{"compound": "a free-standing (010) film of 6 cation layers cut from monoclinic (P21/c) Hf0.5Zr0.5O2", "system": "Hf and Zr in alternate planes, with 1 HCl taken up on each face per 27 Å² cell", "method": "PBEsol on r²SCAN+rVV10 geometries", "remark": "not checked against measurements; sensitive to the arrangement of H", "magnitude of the difference between its faces' vacuum levels [eV]": 0.02}
{"compound": "Ga-doped Ge (Fd-3m, 2.0×10²⁰ cm⁻³, 0.463 at.% substitutional Ga)", "system": "periodically repeated neutral dopants, lattice constants fixed at the undoped r2SCAN values, no SOC, L-point conduction band edge", "method": "LAK on r²SCAN geometries", "remark": "not checked against measurements", "energy of the conduction valley at Γ relative to the band edge (undoped host) [eV]": 0.032, "change on doping in the energy of the conduction valley at Γ relative to the band edge [eV]": 0.005, "energy of the conduction valley at 0.81 of the way from Γ to X relative to the band edge (undoped host) [eV]": 0.301, "change on doping in the energy of the conduction valley at 0.81 of the way from Γ to X relative to the band edge [eV]": -0.003}